At the r2SCAN+D3(BJ) level, monoclinic MoWS2Se2 (space group Pm) shows a lattice constant a of 5.596 Å, a lattice constant b of 3.233 Å, a lattice constant c of 12.74 Å and a β of the conventional cell of 90.00 °.
At the DFT (PBEsol) level, orthorhombic ScGe (space group Cmcm) shows a formation energy of -0.91 eV/atom.
At the revPBE level, tetragonal Fe2KAs2(1 0 1) (space group I4/mmm) (film thickness 3.6 Å) (remark: doubtful: it includes the strain energy of another functional's geometry) shows a surface energy of 0.67 J/m2.
At the r2SCAN meta-GGA level, Ga2BiSe4 (space group P4/nnc) shows a calculated widest gap near the Fermi level of 2.365 eV and a calculated gap between filled and empty levels of 2.365 eV.
At the r2SCAN meta-GGA level, the (001) surface of rock-salt AgBr (space group Fm-3m) (11.7 Å film) shows an ionization potential of 5.78 eV. Experimentally, AgBr (Fm-3m) has an ionisation energy of 6 eV (p-type).
At the r2SCAN meta-GGA level, triclinic In2Al3BN6 (space group P1) (remark: doubtful: it includes the strain energy of another functional's geometry) shows an energy of mixing from AlInN2 and AlBN2 in the Cm structure of 43.21 meV/atom.
According to DFT (PBE), rhombohedral GaInPAs(11-20) (space group R3m) (film thickness 4.1 Å) has a mean distance to the nearest neighbour of 2.441 Å, a distance between the film's outermost nuclei of 2.932 Å and a shortest distance between two atoms of 2.311 Å.
At the revTPSS level, an Au dopant on a Pd site (Au_Pd) in monoclinic PdPtSe4 (space group P21/c) (1 out of 4) (remark: doubtful: it includes the strain energy of another functional's geometry) shows a substitution energy of 1.14 eV.